Computed values

## [Zr(HPO₄)(OH)₂(H₂O)₃] in aqueous solution, pentagonal bipyramidal, singlet, ligand bound by 2 phosphoryl O, protonated at phosphoryl O; ligand, in any protonation state: phosphate
B3LYP-D4/C-PCM with no outer waters results
bond length from Zr to the ligand's phosphoryl O: 2.201 Å
minimum zirconium–oxygen bond length to an OH ligand: 1.987 Å
longest Zr–O(hydroxide) bond length: 2.026 Å
length of the shortest Zr–OH₂ bond: 2.315 Å
longest Zr–water bond distance: 2.336 Å

## [Zr(H₂PO₄)(OH)(H₂O)₆]²⁺ complex in water, dodecahedral, singlet, ligand bound by 1 phosphoryl O, protonated at phosphoryl O ×2; ligand, in any protonation state: phosphate
B3LYP-D4/C-PCM with no outer waters results
bond length from Zr to the ligand's phosphoryl O: 2.083 Å
Zr–OH bond length: 1.974 Å
length of the shortest Zr–OH₂ bond: 2.268 Å
longest Zr–water bond distance: 2.369 Å